Computed values

We ran RPBE//rev-vdW-DF2 on Ru(CO)4 on NH-precovered Ru(0001) (7.9 NH/nm²) (1.02 nm² cell) (remark: the same calculation in rev-vdW-DF2 missed its lab check on clean surfaces; a ligand is bound by another atom than usual; the layer rearranges into a higher form than its reference, and a lower one may exist) and found that its adsorption energy (negative if bound) is -0.81 eV.
When BH3 adsorbed on the Mo(321) surface precovered with 7.2 × 10^14 Br atoms/cm² (1.11 nm² cell) is calculated with rev-vdW-DF2 (remark: this method missed its lab check on clean surfaces), the adsorption energy (negative if bound) is -2.42 eV and the change in adsorption energy from the clean surface (positive if weaker) is 0.46 eV.
We ran RPBE//rev-vdW-DF2 on H2O adsorbed on the (111) face of iridium already covered with 1.9 cyclopentadienyl ligands per square nanometer (1.61 nm² cell) (remark: the same calculation in rev-vdW-DF2 missed its lab check on clean surfaces; the layer rearranges into a lower form than its reference) and found that its adsorption energy (negative if bound) is 0.06 eV.
We ran RPBE//rev-vdW-DF2 on RhH(PF3)4 on PF3-precovered Rh(111) (1.9 PF3/nm²) (1.57 nm² cell) (remark: the same calculation in rev-vdW-DF2 missed its lab check on clean surfaces) and found that its adsorption energy (negative if bound) is 1.05 eV.